a-InGaZnO₄ obtained at a quenching rate of 3 K ps⁻¹, nearest metal to an H on metal at an O vacancy holding one H (charge -1; with two electrons trapped on metals) by HSE06 on r2SCAN geometries (remark: such values missed their lab check; a learned potential made the glass; some sites may ionize in a larger cell; some sites include a lasting rearrangement of the glass; most sites are probably less stable than at charge +1) -> size of the quadrupole coupling C_Q of ⁶⁷Zn (mean over 14 sites where that is Zn) 22.6 MHz, size of the quadrupole coupling C_Q of ⁶⁷Zn (lowest of 14 sites where that is Zn) 14.6 MHz, size of the quadrupole coupling C_Q of ⁶⁷Zn (highest of 14 sites where that is Zn) 39.0 MHz, scatter (1σ) of the size of the quadrupole coupling C_Q of ⁶⁷Zn (over 14 sites where that is Zn) 7.9 MHz, size of the quadrupole coupling C_Q of ⁶⁷Zn (mean over the 11 sites where it's bonded to 3 O and 1 H) 22.4 MHz, size of the quadrupole coupling C_Q of ⁶⁷Zn (mean over the 3 sites where it's bonded to 4 O and 1 H) 23.4 MHz
In-Ga-Zn oxide (amorphous, 2:1:1 metal atomic ratio), nearest metal to an H on metal at an O vacancy holding two H (charge 0) by HSE06 on r2SCAN geometries (remark: such values missed their lab check; a learned potential made the glass) -> size of the quadrupole coupling C_Q of ⁶⁷Zn (mean over 4 sites where that is Zn) 23.2 MHz, size of the quadrupole coupling C_Q of ⁶⁷Zn (lowest of 4 sites where that is Zn) 18.6 MHz, size of the quadrupole coupling C_Q of ⁶⁷Zn (highest of 4 sites where that is Zn) 32.8 MHz, scatter (1σ) of the size of the quadrupole coupling C_Q of ⁶⁷Zn (over 4 sites where that is Zn) 6.5 MHz
In-Ga-Zn oxide (amorphous, 3:2:1 metal atomic ratio), metal atom (of those within 4 Å) whose 1s level changes most at interstitial H (charge +1) by HSE06 on r2SCAN geometries (remark: such values missed their lab check; a learned potential made the glass; some sites include a lasting rearrangement of the glass) -> size of the quadrupole coupling C_Q of ⁶⁷Zn (mean over 4 sites where that is Zn) 34.1 MHz, size of the quadrupole coupling C_Q of ⁶⁷Zn (lowest of 4 sites where that is Zn) 11.9 MHz, size of the quadrupole coupling C_Q of ⁶⁷Zn (highest of 4 sites where that is Zn) 53.7 MHz, scatter (1σ) of the size of the quadrupole coupling C_Q of ⁶⁷Zn (over 4 sites where that is Zn) 19.8 MHz, size of the quadrupole coupling C_Q of ⁷¹Ga (mean over 16 sites where that is Ga) 20.0 MHz, size of the quadrupole coupling C_Q of ⁷¹Ga (lowest of 16 sites where that is Ga) 12.7 MHz
amorphous In-Ga-Zn oxide (In:Ga:Zn = 1:3:6), metal atom (of those within 4 Å) whose 1s level changes most at interstitial H (charge +1) by r2SCAN (remark: such values missed their lab check; a learned potential made the glass; some sites aren't minima in HSE06; some sites include a lasting rearrangement of the glass) -> size of the quadrupole coupling C_Q of ⁶⁷Zn (mean over the 3 sites where it's bonded to 5 O) 15.2 MHz
amorphous oxide of In and Zn in the atomic ratio 1:3, metal with a share of the trapped electrons at an O vacancy (charge 0) by r2SCAN (remark: such values missed their lab check; a learned potential made the glass; some sites may ionize in a larger cell; some sites aren't minima in HSE06; some sites include a lasting rearrangement of the glass) -> size of the quadrupole coupling C_Q of ⁶⁷Zn (mean over 16 sites where that is Zn) 23.1 MHz, size of the quadrupole coupling C_Q of ⁶⁷Zn (lowest of 16 sites where that is Zn) 10.0 MHz, size of the quadrupole coupling C_Q of ⁶⁷Zn (highest of 16 sites where that is Zn) 45.5 MHz, scatter (1σ) of the size of the quadrupole coupling C_Q of ⁶⁷Zn (over 16 sites where that is Zn) 13.2 MHz